Computed values

formula	space group	case	functional	remark	result
O4SiSn	Cmmm	-1.5% isotropic strain within the (100) plane	MACE-MPA-0 (machine-learned potential)	-	energy relative to the unstrained cell 7.143 meV/atom; mean in-plane stress, positive in tension -7.726 GPa
MgPb2S2Se	Immm	(001)-plane biaxial strain: -3.6%, cell clamped out of plane	LDA	-	energy relative to the unstrained cell 31.22 meV/atom; mean in-plane stress, positive in tension -6.493 GPa
BaSrO2	R-3m	-1.5% biaxial strain in the (0001) plane	rigid-ion Morse (force field)	-	energy relative to the unstrained cell 2.504 meV/atom; mean in-plane stress, positive in tension -1.446 GPa
CdMgSe2	R3m	-1% isotropic strain within the (10-10) plane	PBE	-	energy relative to the unstrained cell 1.185 meV/atom; mean in-plane stress, positive in tension -0.671 GPa
CdHgSSe	R3m	uniaxial [0001] strain of +1.6%	Stillinger-Weber (force field)	-	energy relative to the unstrained cell 1.713 meV/atom; uniaxial stress, positive in tension 1.307 GPa
In2PSb	R3m	-0.75% uniaxial strain along [0001]	CHGNet 0.3.0 (machine-learned potential)	-	energy relative to the unstrained cell 0.040 meV/atom; uniaxial stress, positive in tension -0.057 GPa
Fe7Co4Ni3	P4/mmm	-2.25% uniaxial strain along [001]	EAM (force field)	-	energy relative to the unstrained cell 0.889 meV/atom; uniaxial stress, positive in tension -1.099 GPa
ferroelectric orthorhombic HfO2	-	-1.2% isotropic strain within the (001) plane	SevenNet-l3i5 (machine-learned potential)	-	energy relative to the unstrained cell 4.691 meV/atom; mean in-plane stress, positive in tension -5.648 GPa
BN	F-43m	+3% uniaxial strain along [111]	CHGNet 0.3.0 (machine-learned potential)	-	energy relative to the unstrained cell 9.585 meV/atom; uniaxial stress, positive in tension 17.52 GPa
H	I4/mmm	uniaxial [001] strain of -2.4%	rev-vdW-DF2	-	energy relative to the unstrained cell 0.179 meV/atom; uniaxial stress, positive in tension -0.028 GPa
In3GaSe4	P3m1	+2.4% uniaxial strain along [1-100]	PET-OMat-S+D3(BJ) (machine-learned potential)	-	energy relative to the unstrained cell 2.730 meV/atom; uniaxial stress, positive in tension 1.292 GPa
Zn5Se2Te3	I-4m2	+1.5% uniaxial strain along [001]	PET-OMat-S+D3(BJ) (machine-learned potential)	-	energy relative to the unstrained cell 0.710 meV/atom; uniaxial stress, positive in tension 0.592 GPa
hexagonal WSi2	P6222	-2% biaxial strain in the (11-20) plane	r2SCAN	-	energy relative to the unstrained cell 19.44 meV/atom; mean in-plane stress, positive in tension -12.06 GPa
O6Pb2TiZr	I4mm	+1% isotropic strain within the (100) plane	PBEsol	-	energy relative to the unstrained cell 1.517 meV/atom; mean in-plane stress, positive in tension 2.072 GPa
AlLa2PtSn2	Imm2	+0.8% isotropic strain within the (001) plane	SevenNet-l3i5 (machine-learned potential)	-	energy relative to the unstrained cell 0.758 meV/atom; mean in-plane stress, positive in tension 0.551 GPa
Li2NbBiO6	R3	+3.6% biaxial strain in the (0001) plane	MACE-MPA-0 (machine-learned potential)	-	energy relative to the unstrained cell 21.03 meV/atom; mean in-plane stress, positive in tension 7.155 GPa
Ge5N8Sn	R-3m	uniaxial [1-100] strain of -1%	PET-OMat-S (machine-learned potential)	-	energy relative to the unstrained cell 1.244 meV/atom; uniaxial stress, positive in tension -3.676 GPa
Sc3YB2N6	Cm	-3% biaxial strain in the (100) plane	PBEsol	-	energy relative to the unstrained cell 16.59 meV/atom; mean in-plane stress, positive in tension -6.211 GPa
HgNa2O2	I4/mmm	(001)-plane biaxial strain: +2.4%, cell clamped out of plane	PET-OMat-S (machine-learned potential)	-	energy relative to the unstrained cell 4.495 meV/atom; mean in-plane stress, positive in tension 1.735 GPa
AlIn4N8Y3	C222	uniaxial [100] strain of +1.5%	MACE-MPA-0+D3(BJ) (machine-learned potential)	-	energy relative to the unstrained cell 1.955 meV/atom; uniaxial stress, positive in tension 3.174 GPa
MoSSe	-	two-dimensional crystal, -2% equibiaxial in-plane strain	GFN1-xTB (tight binding)	-	energy relative to the unstrained cell 8.205 meV/atom; mean in-plane stress, positive in tension -2.147 N/m
O3W	Pm-3m	uniaxial [001] strain of +2%	PBEsol	-	energy relative to the unstrained cell 9.957 meV/atom; uniaxial stress, positive in tension 11.60 GPa
Pt3Se8Zr	P2/m	-0.8% isotropic strain within the (001) plane	vdW-DF	doubtful: it relaxed to a cell whose proportions differ from the given one's by over 8%	energy relative to the unstrained cell 1.250 meV/atom; mean in-plane stress, positive in tension -0.907 GPa
LaY	P-6m2	(0001)-plane biaxial strain: +3.6%, cell clamped out of plane	LDA	doubtful	energy relative to the unstrained cell 21.12 meV/atom
Cd4STe7Zn4	Cm	(100)-plane biaxial strain: +2%, cell clamped out of plane	Stillinger-Weber (force field)	-	energy relative to the unstrained cell 8.740 meV/atom; mean in-plane stress, positive in tension 2.277 GPa
columbite O2Ti	-	uniaxial [001] strain of -0.5%	PBEsol	-	energy relative to the unstrained cell 0.203 meV/atom; uniaxial stress, positive in tension -1.306 GPa
BiSn	Fm-3m	+1% uniaxial strain along [110]	PBE+D3(BJ)	-	energy relative to the unstrained cell 0.226 meV/atom; uniaxial stress, positive in tension 0.243 GPa
gamma-CuBr	F-43m	+2% uniaxial strain along [111]	GFN1-xTB (tight binding)	-	energy relative to the unstrained cell 1.383 meV/atom; uniaxial stress, positive in tension 0.907 GPa
Mo4S5Se3	P3m1	+1% isotropic strain within the (0001) plane	rev-vdW-DF2	-	energy relative to the unstrained cell 2.611 meV/atom; mean in-plane stress, positive in tension 2.345 GPa
GeSi2	Cm	-0.75% isotropic strain within the (001) plane	PBEsol	-	energy relative to the unstrained cell 1.272 meV/atom; mean in-plane stress, positive in tension -1.270 GPa
B1 NZr	-	uniaxial [001] strain of +2%	PET-MAD-S 1.6 (machine-learned potential)	-	energy relative to the unstrained cell 6.228 meV/atom; uniaxial stress, positive in tension 8.015 GPa
GeSiO4	Cmmm	+0.75% biaxial strain in the (001) plane	PET-OMat-S (machine-learned potential)	-	energy relative to the unstrained cell 1.129 meV/atom; mean in-plane stress, positive in tension 2.670 GPa